| crystal | functional | result |
|---|---|---|
| film of Ag (111) on W-terminated tungsten carbide-type WC (0001) | r²SCAN+rVV10 | ideal work of separation (W_sep) 2.89 J/m²; work of adhesion Wad (at most 2γ_metal) 2.48 J/m²; contact angle (CA) 0 degrees; film–substrate separation 2.50 Å |
| P6/mmm TaB2(0001) on P63/mmc Ti2GaC(0001) | r²SCAN+rVV10 | separation work 7.55 J/m²; d_min (film–substrate) 2.36 Å; contact potential 1.49 eV |